Calculated properties

Formula, Symmetry, experimental value, Method, Result
intermetallic Li5CdAg6Sn4, Fmm2, -, PBE, density 6.968 g/cm³; mean distance to the nearest neighbour 2.909 Å; lattice constant a 9.501 Å; lattice constant b 12.14 Å; lattice constant c 10.48 Å; mean distance from Li to its 12 nearest neighbours 2.982 Å
Ta3NbO10, Cm, -, PBEsol, density 6.845 g/cm³; mean distance to the nearest neighbour 1.930 Å; lattice constant a 7.685 Å; lattice constant b 7.721 Å; lattice constant c 6.787 Å; β of the conventional cell 106.5 °
ordered Sc0.75Al0.25N, Pm-3m, -, PBE, density 4.160 g/cm³; mean distance to the nearest neighbour 2.215 Å; lattice constant a 4.430 Å; mean distance from Sc to its 6 nearest neighbours 2.215 Å; mean distance from Al to its 6 nearest neighbours 2.215 Å
HfSnGe2Si4O16, C2, -, PBE, density 3.310 g/cm³; mean distance to the nearest neighbour 1.672 Å; lattice constant a 16.52 Å; lattice constant b 7.392 Å; lattice constant c 7.425 Å; β of the conventional cell 116.2 °
Sr2HfTiO6, P4/mbm, -, PBEsol, density 6.562 g/cm³; mean distance to the nearest neighbour 2.108 Å; lattice constant a 5.602 Å; lattice constant c 8.026 Å; mean distance from Ti to its 6 nearest neighbours 1.969 Å
Sc2AlIn3N6 (scandium aluminum indium nitride), P2/m, -, r2SCAN, density 6.520 g/cm³; mean distance to the nearest neighbour 2.207 Å; lattice constant a 5.546 Å; lattice constant b 3.199 Å; lattice constant c 7.830 Å; β of the conventional cell 90.19 °
HfNbZr4Ti2Si8, Pm, -, PBE, density 5.947 g/cm³; mean distance to the nearest neighbour 2.561 Å; lattice constant a 6.843 Å; lattice constant b 3.749 Å; lattice constant c 10.41 Å; β of the conventional cell 90.30 °
La2AlGaO6 (lanthanum aluminum gallium oxide), R-3, -, PBE, density 6.689 g/cm³; mean distance to the nearest neighbour 2.038 Å; lattice constant a 5.508 Å; lattice constant c 13.33 Å; mean distance from Al to its 6 nearest neighbours 1.926 Å; mean distance from Ga to its 6 nearest neighbours 2.003 Å
Se, Cmmm, "Se (α, blue, hexagonal, P3121): density = 4.79 g/cm³ (293 K)", PBE, density 5.780 g/cm³; mean distance to the nearest neighbour 2.821 Å; mean distance from Se to its 6 nearest neighbours 2.831 Å
Hf3SnS8 (hafnium tin sulfide), P-3m1, -, r2SCAN+D3(BJ), density 5.559 g/cm³; mean distance to the nearest neighbour 2.549 Å; lattice constant a 7.292 Å; lattice constant c 5.908 Å; mean distance from Hf to its 6 nearest neighbours 2.548 Å; mean distance from Sn to its 6 nearest neighbours 2.567 Å
Ba2ZrPbO6, P4/mmm, -, LDA, density 7.499 g/cm³; mean distance to the nearest neighbour 2.253 Å; mean distance from Zr to its 6 nearest neighbours 2.073 Å; mean distance from Pb to its 6 nearest neighbours 2.127 Å
InGa3Al4O12 (indium gallium aluminum oxide), R3, -, PBEsol, density 5.522 g/cm³; mean distance to the nearest neighbour 1.897 Å; lattice constant a 4.950 Å; lattice constant c 26.53 Å; mean distance from Ga to its 6 nearest neighbours 2.014 Å; mean distance from In to its 6 nearest neighbours 2.157 Å